amorphous InZnO_x (In/Zn = 1/2), O atom (bonded to 2 In and 1 Zn; 3.47 Å from the defect) at interstitial H (charge -1; as a hydroxyl; nearest metals Zn at 2.4 Å, Zn at 2.5 Å, In at 2.6 Å, In at 2.6 Å and In at 2.8 Å); HSE06 on r²SCAN geometries (remark: such values missed their lab check; a learned potential made the glass; it may ionize in a larger cell; metals trap two of the electrons, and in HSE06 such forms are almost never as stable as charge +1; includes a lasting rearrangement of the glass); electric quadrupole coupling constant C_Q of the O-17 nucleus 4.75 MHz